Calculations on CsWH2F8 in P-1 with r2SCAN+U yield a per-atom electron population of the occupied F(2p) states of 5.6 and an occupied F 2p band center relative to the valence band maximum of -5.08 eV.
Calculations on CaGd2Cu2Al7 in R-3m with DFT (r2SCAN) yield a per-atom electron population of the occupied Gd(5d) states of 2.4, an EF-referenced center of mass of the occupied Gd 5d partial DOS of -1.87 eV, a per-atom electron population of the occupied Gd(4f) states of 7.0, an EF-referenced center of mass of the occupied Gd 4f partial DOS of -5.04 eV, a per-atom electron population of the occupied Cu(3d) states of 9.7 and an EF-referenced center of mass of the occupied Cu 3d partial DOS of -3.59 eV.
Calculations on RuZnSb6 in C2/m with r2SCAN+rVV10 yield a per-atom electron population of the occupied Ru(4d) states of 7.6, an EF-referenced center of mass of the occupied Ru 4d partial DOS of -2.32 eV, a per-atom electron population of the occupied Zn(3d) states of 9.9, an EF-referenced center of mass of the occupied Zn 3d partial DOS of -7.63 eV, a per-atom electron population of the occupied Sb(5s) states of 1.7 and an EF-referenced center of mass of the occupied Sb 5s partial DOS of -9.38 eV.
Calculations on RbNiIO6 in P312 with DFT (r2SCAN) yield a per-atom electron population of the occupied Rb(4p) states of 6.0, an occupied Rb 4p band center relative to the valence band maximum of -8.06 eV, a per-atom electron population of the occupied Ni(3d) states of 8.0, an occupied Ni 3d band center relative to the valence band maximum of -2.63 eV, a per-atom electron population of the occupied I(5p) states of 1.4 and an occupied I 5p band center relative to the valence band maximum of -6.05 eV.
With r2SCAN+rVV10, we obtain for C12H8CuN4S2 in C2/c a per-atom electron population of the occupied H(1s) states of 0.7, an occupied H 1s band center relative to the valence band maximum of -6.25 eV, a per-atom electron population of the occupied S(3p) states of 4.3 and an occupied S 3p band center relative to the valence band maximum of -1.71 eV.
Calculations on V3Zn3N in Fd-3m with DFT (r2SCAN) yield a per-atom electron population of the occupied V(3d) states of 4.0, an EF-referenced center of mass of the occupied V 3d partial DOS of -1.99 eV, a per-atom electron population of the occupied Zn(3d) states of 9.9, an EF-referenced center of mass of the occupied Zn 3d partial DOS of -7.82 eV, a per-atom electron population of the occupied N(2p) states of 4.2 and an EF-referenced center of mass of the occupied N 2p partial DOS of -5.92 eV.
Calculations on Ti4Ru3Cu in Pmmm with DFT (r2SCAN) yield a per-atom electron population of the occupied Ti(3d) states of 2.8, an EF-referenced center of mass of the occupied Ti 3d partial DOS of -2.41 eV, a per-atom electron population of the occupied Ru(4d) states of 7.4, an EF-referenced center of mass of the occupied Ru 4d partial DOS of -2.96 eV, a per-atom electron population of the occupied Cu(3d) states of 9.6 and an EF-referenced center of mass of the occupied Cu 3d partial DOS of -3.48 eV.
With r2SCAN+rVV10, we obtain for Sr5LaSe6 in C2/m a per-atom electron population of the occupied La(5d) states of 2.0, a per-atom electron population of the occupied La(4f) states of 0.2, an EF-referenced center of mass of the occupied La 4f partial DOS of -3.56 eV, a per-atom electron population of the occupied Se(4p) states of 5.2 and an EF-referenced center of mass of the occupied Se 4p partial DOS of -4.15 eV.
Calculations on Zr5Al in P-62m with DFT (r2SCAN) yield a per-atom electron population of the occupied Zr(4d) states of 3.1, an EF-referenced center of mass of the occupied Zr 4d partial DOS of -1.50 eV, a per-atom electron population of the occupied Al(3p) states of 2.4 and an EF-referenced center of mass of the occupied Al 3p partial DOS of -2.32 eV.
Calculations on Sr2MgCu2Zn in Ibam with DFT (r2SCAN) yield a per-atom electron population of the occupied Cu(3d) states of 9.9, an EF-referenced center of mass of the occupied Cu 3d partial DOS of -2.96 eV, a per-atom electron population of the occupied Zn(3d) states of 10 and an EF-referenced center of mass of the occupied Zn 3d partial DOS of -7.33 eV.
With DFT (r2SCAN), we obtain for ScNiRhIr in Pmmm a per-atom electron population of the occupied Sc(3d) states of 1.9, an EF-referenced center of mass of the occupied Sc 3d partial DOS of -2.71 eV, a per-atom electron population of the occupied Ni(3d) states of 8.8, an EF-referenced center of mass of the occupied Ni 3d partial DOS of -1.79 eV, a per-atom electron population of the occupied Rh(4d) states of 8.3 and an EF-referenced center of mass of the occupied Rh 4d partial DOS of -2.69 eV.
Calculations on Ta4MnPt5 in P4/mmm with DFT (r2SCAN) yield a per-atom electron population of the occupied Ta(5d) states of 4.0, an EF-referenced center of mass of the occupied Ta 5d partial DOS of -2.87 eV, a per-atom electron population of the occupied Mn(3d) states of 5.5, an EF-referenced center of mass of the occupied Mn 3d partial DOS of -3.45 eV, a per-atom electron population of the occupied Pt(5d) states of 8.8 and an EF-referenced center of mass of the occupied Pt 5d partial DOS of -4.37 eV.